Computed values

- silver indium telluride (I-42d): r²SCAN calculated smallest direct gap 0.531 eV [experimental value: smallest direct gap = 1.12 eV (300 K, absorption)]
- wurtzite SiGe (P63mc): GGA-PBEsol volume 21.2 Å³ per atom
- Ti₂W₃ (Fmmm): GGA-PBE density of states within about 0.2 eV of the Fermi level 1.149 states/eV per atom
- WReS₂Te₂ (P-6m2): r²SCAN (remark: doubtful: it includes the strain energy of another functional's geometry) energy of formation -0.25 eV per atom
- PdAuAg₆ (P4/mmm), (001) plane strained biaxially by -2.4%, remaining dimensions unchanged: WC density of states within about 0.2 eV of the Fermi level 0.219 states/eV per atom
- GeBi2Se2Te2 (I-4m2): PET-OMAD-S (machine-learned potential) volume 28.8 Å³ per atom
- Sc2InAl2N5 (R-3m), +2% uniaxial strain along [0001]: GGA-PBE volume 10.8 Å³ per atom
- ordered Si₀.₁₂₅Ge₀.₈₇₅ (Cm), P = 1 GPa: PET-OMAD-S (machine-learned potential) volume 22.0 Å³ per atom
- WReO₆ (P4/mmm): GGA-PBEsol density 7.122 g/cm³, mean distance to the nearest neighbour 1.884 Å, lattice constant a 5.356 Å, lattice constant c 3.788 Å, mean distance from the Re site to its 5 nearest neighbours 1.881 Å
- HfZr₂TiO₈ (P-4m2): PBE0 calculated smallest direct gap 4.551 eV
- GeCO₄ (Cc): GGA-PBE lattice constant a 10.22 Å, lattice constant b 7.659 Å, lattice constant c 4.192 Å, density 3.257 g/cm³, mean distance to the nearest neighbour 1.520 Å, β of the conventional cell 112.5 °
- SnSi4Ge5 (R3m), -1.6% uniaxial strain along [0001]: GGA-PBEsol density of states within about 0.2 eV of the Fermi level 0.062 states/eV per atom, energy relative to the unstrained cell 2.668 meV/atom, uniaxial stress, positive in tension -2.331 GPa
- GaTaC₂ (P3m1): GGA-PBE energy of formation 0.32 eV per atom
- CdI2-type tin diselenide, -0.75% strain applied along the [0001] axis: HSE calculated band gap 0.80 eV [experimental value: unstrained SnSe2 (CdI2 type, P-3m1): band gap = 1.03 eV (single crystal, 77 K, indirect, forbidden transitions, phonon energy ignored, optical absorption edge)]
- hexagonal Mg₂Ni, -3% strain applied along the [0001] axis: PET-OMat-S (machine-learned potential) energy relative to the unstrained cell 5.422 meV/atom, uniaxial stress, positive in tension -3.421 GPa
- HfTa2Nb3C6 (Cm): PET-MAD-S 1.6 (machine-learned potential) energy of formation -0.80 eV per atom